cubic perovskite ZrBaO3, under biaxial strain of -1% in the (110) plane by DFT-PBEsol -> directionally averaged hole effective mass (harmonic mean) 1.272 m_e, strain-induced change in total energy 2.990 meV/atom, ⟨σ∥⟩ (tension positive) -3.333 GPa